According to optB88-vdW//rev-vdW-DF2, Al(C2H5)2Cl adsorbed on Al/Co-terminated CoAl(110) (remark: the same calculation in rev-vdW-DF2 missed its lab check on binding energies) has a G_ads (harmonic), 10 Pa, 300 °C of -0.16 eV and a G_ads (harmonic), 10 Pa, 400 °C of 0.12 eV.
According to r2SCAN+rVV10//rev-vdW-DF2, cyclo[CH2CH2CH2CH2CH2] adsorbed on Si-terminated HfSi(210) (axes b < c < a) (remark: the same calculation in rev-vdW-DF2 missed its lab check on binding energies) has a G_ads (harmonic), 10 Pa, 200 °C of 0.55 eV, a G_ads (harmonic), 10 Pa, 300 °C of 0.80 eV and a G_ads (harmonic), 10 Pa, 400 °C of 1.04 eV.
At the optB88-vdW//rev-vdW-DF2 level, CH₃CCH on η2-CuAl(001), Al/Cu termination, axes chosen so that b < c < a (remark: the same calculation in rev-vdW-DF2 missed its lab check on binding energies) shows a G_ads (harmonic), 10 Pa, 200 °C of -0.79 eV, a G_ads (harmonic), 10 Pa, 300 °C of -0.53 eV and a G_ads (harmonic), 10 Pa, 400 °C of -0.28 eV.
According to r2SCAN+rVV10//rev-vdW-DF2, H₂O adsorbate on Ni₂Al₃(101̄1), Al-terminated (remark: the same calculation in rev-vdW-DF2 missed its lab check on binding energies) has a G_ads (harmonic), 10 Pa, 200 °C of 0.23 eV, a G_ads (harmonic), 10 Pa, 300 °C of 0.45 eV and a G_ads (harmonic), 10 Pa, 400 °C of 0.66 eV.
According to r2SCAN+rVV10//rev-vdW-DF2, AlH(CH3)F adsorbed on Al/Ru-terminated RuAl(110) (remark: the same calculation in rev-vdW-DF2 missed its lab check on binding energies; some starts fell apart, so it may be short-lived; the slab's lower magnetic state isn't used) has a G_ads (harmonic), 10 Pa, 200 °C of -1.81 eV, a G_ads (harmonic), 10 Pa, 300 °C of -1.54 eV and a G_ads (harmonic), 10 Pa, 400 °C of -1.28 eV.
According to rev-vdW-DF2, Al(Me-amd)(CH₃)₂ on nickel (111) (Me-amd: N,N'-dimethylacetamidinate) (remark: this method missed its lab check on binding energies) has a G_ads (harmonic), 10 Pa, 200 °C of -0.16 eV and a G_ads (harmonic), 10 Pa, 300 °C of 0.18 eV.
According to r2SCAN+rVV10//rev-vdW-DF2, SiFI₃ on Si-terminated ZrSi₂(021) (cell axes c < a < b) (remark: the same calculation in rev-vdW-DF2 missed its lab check on binding energies; some starts fell apart, so it may be short-lived) has a G_ads (harmonic), 10 Pa, 200 °C of 0.61 eV, a G_ads (harmonic), 10 Pa, 300 °C of 0.87 eV and a G_ads (harmonic), 10 Pa, 400 °C of 1.13 eV.
According to rev-vdW-DF2, CH₂CHCCH* on Ir(100) (remark: this method missed its lab check on binding energies) has a G_ads (harmonic), 10 Pa, 200 °C of -3.03 eV, a G_ads (harmonic), 10 Pa, 300 °C of -2.72 eV and a G_ads (harmonic), 10 Pa, 400 °C of -2.41 eV.
According to r2SCAN+rVV10//rev-vdW-DF2, adsorbed AlHBr₂ on the Al-terminated ZrAl₃(110) slab in the D0₂₃ structure (remark: the same calculation in rev-vdW-DF2 missed its lab check on binding energies) has a G_ads (harmonic), 10 Pa, 200 °C of -1.20 eV, a G_ads (harmonic), 10 Pa, 300 °C of -0.93 eV and a G_ads (harmonic), 10 Pa, 400 °C of -0.67 eV.
At the rev-vdW-DF2 level, Ti(CH3)2Cp2 adsorbed on Si/Ti-terminated Ti5Si3(0001) (remark: this method missed its lab check on binding energies; the program warned about an electronic state) shows a G_ads (harmonic), 10 Pa, 200 °C of -0.45 eV, a G_ads (harmonic), 10 Pa, 300 °C of -0.17 eV and a G_ads (harmonic), 10 Pa, 400 °C of 0.12 eV.
According to r2SCAN+rVV10//rev-vdW-DF2, CH₃C(CH₂)OH* on W(110) (remark: the same calculation in rev-vdW-DF2 missed its lab check on binding energies) has a G_ads (harmonic), 10 Pa, 200 °C of -1.05 eV, a G_ads (harmonic), 10 Pa, 300 °C of -0.76 eV and a G_ads (harmonic), 10 Pa, 400 °C of -0.48 eV.
At the r2SCAN+rVV10//rev-vdW-DF2 level, BH₂Cl* on Rh(100) (remark: the same calculation in rev-vdW-DF2 missed its lab check on binding energies; some starts fell apart, so it may be short-lived) shows a G_ads (harmonic), 10 Pa, 200 °C of -1.32 eV, a G_ads (harmonic), 10 Pa, 300 °C of -1.07 eV and a G_ads (harmonic), 10 Pa, 400 °C of -0.82 eV.
At the RPBE//rev-vdW-DF2 level, Cu(Me-amd) adsorbed on Al/Cu-terminated θ-CuAl2(101) (Me-amd: N,N'-dimethylacetamidinate) (remark: the same calculation in rev-vdW-DF2 missed its lab check on binding energies) shows a G_ads (harmonic), 10 Pa, 200 °C of -1.84 eV, a G_ads (harmonic), 10 Pa, 300 °C of -1.54 eV and a G_ads (harmonic), 10 Pa, 400 °C of -1.23 eV.
At the rev-vdW-DF2 level, Mo((CH3)3CN)2(N(CH3)2)2 adsorbed on Si-terminated Mo3Si(110) (remark: this method missed its lab check on binding energies) shows a G_ads (harmonic), 10 Pa, 200 °C of -1.25 eV, a G_ads (harmonic), 10 Pa, 300 °C of -0.84 eV and a G_ads (harmonic), 10 Pa, 400 °C of -0.44 eV.
At the r2SCAN+rVV10//rev-vdW-DF2 level, HfF₃ adsorbed on HfN(100) exposing both Hf and N atoms (remark: the same calculation in rev-vdW-DF2 missed its lab check on binding energies) shows a G_ads (harmonic), 10 Pa, 200 °C of -2.78 eV, a G_ads (harmonic), 10 Pa, 300 °C of -2.50 eV and a G_ads (harmonic), 10 Pa, 400 °C of -2.22 eV.
At the optB88-vdW//rev-vdW-DF2 level, CH3CHCH2 adsorbed on Si-terminated Mo5Si3(110) (remark: the same calculation in rev-vdW-DF2 missed its lab check on binding energies) shows a G_ads (harmonic), 10 Pa, 200 °C of -0.04 eV, a G_ads (harmonic), 10 Pa, 300 °C of 0.23 eV and a G_ads (harmonic), 10 Pa, 400 °C of 0.50 eV.
At the RPBE//rev-vdW-DF2 level, SiBr₂/MoSi₂(110) (tetragonal phase, Mo/Si-terminated) (remark: the same calculation in rev-vdW-DF2 missed its lab check on binding energies; some starts fell apart, so it may be short-lived) shows a G_ads (harmonic), 10 Pa, 200 °C of -0.62 eV, a G_ads (harmonic), 10 Pa, 300 °C of -0.36 eV and a G_ads (harmonic), 10 Pa, 400 °C of -0.10 eV.
According to r2SCAN+rVV10//rev-vdW-DF2, CH3CHCHN(CH3)CH3 adsorbed on Ni/Si-terminated NiSi(010) (axes b < a < c) (remark: the same calculation in rev-vdW-DF2 missed its lab check on binding energies) has a G_ads (harmonic), 10 Pa, 200 °C of -0.84 eV, a G_ads (harmonic), 10 Pa, 300 °C of -0.52 eV and a G_ads (harmonic), 10 Pa, 400 °C of -0.20 eV.
At the r2SCAN+rVV10//rev-vdW-DF2 level, AlH2(acac) adsorbed on Co(0001) (acac: acetylacetonate) (remark: the same calculation in rev-vdW-DF2 missed its lab check on binding energies; some starts fell apart, so it may be short-lived) shows a G_ads (harmonic), 10 Pa, 200 °C of -0.56 eV, a G_ads (harmonic), 10 Pa, 300 °C of -0.25 eV and a G_ads (harmonic), 10 Pa, 400 °C of 0.06 eV.
According to optB88-vdW//rev-vdW-DF2, CHCNH₂ adsorbed on CoSi₂(110) exposing both Co and Si atoms (remark: the same calculation in rev-vdW-DF2 missed its lab check on binding energies) has a G_ads (harmonic), 10 Pa, 200 °C of -1.41 eV, a G_ads (harmonic), 10 Pa, 300 °C of -1.13 eV and a G_ads (harmonic), 10 Pa, 400 °C of -0.84 eV.
At the r2SCAN+rVV10//rev-vdW-DF2 level, Al(C₂H₅)₂F adsorbate on NiAl(100), Al-terminated (remark: the same calculation in rev-vdW-DF2 missed its lab check on binding energies; some starts fell apart, so it may be short-lived) shows a G_ads (harmonic), 10 Pa, 200 °C of -1.00 eV, a G_ads (harmonic), 10 Pa, 300 °C of -0.71 eV and a G_ads (harmonic), 10 Pa, 400 °C of -0.43 eV.
According to r2SCAN+rVV10//rev-vdW-DF2, SiH(CH3)3 adsorbed on Pt(111) (remark: the same calculation in rev-vdW-DF2 missed its lab check on binding energies) has a G_ads (harmonic), 10 Pa, 200 °C of 0.42 eV, a G_ads (harmonic), 10 Pa, 300 °C of 0.64 eV and a G_ads (harmonic), 10 Pa, 400 °C of 0.86 eV.
At the rev-vdW-DF2 level, the CH₃I adsorbate on a Sc/Si-terminated ScSi(010) slab (bulk axes c < a < b) (remark: this method missed its lab check on binding energies) shows a G_ads (harmonic), 10 Pa, 200 °C of 0.17 eV, a G_ads (harmonic), 10 Pa, 300 °C of 0.38 eV and a G_ads (harmonic), 10 Pa, 400 °C of 0.60 eV.
At the optB88-vdW//rev-vdW-DF2 level, Al(C₂H₅)₂Cl adsorbed on RhAl(110) exposing both Al and Rh atoms (remark: the same calculation in rev-vdW-DF2 missed its lab check on binding energies) shows a G_ads (harmonic), 10 Pa, 300 °C of -0.05 eV and a G_ads (harmonic), 10 Pa, 400 °C of 0.23 eV.
According to RPBE//rev-vdW-DF2, SiBr₃I adsorbed on the TiSi₂ (131) facet terminated by silicon and titanium (C54 structure, a axis shortest, c axis longest) (remark: the same calculation in rev-vdW-DF2 missed its lab check on binding energies; an adsorbate has partly split; some starts fell apart, so it may be short-lived) has a G_ads (harmonic), 10 Pa, 200 °C of 0.27 eV, a G_ads (harmonic), 10 Pa, 300 °C of 0.53 eV and a G_ads (harmonic), 10 Pa, 400 °C of 0.78 eV.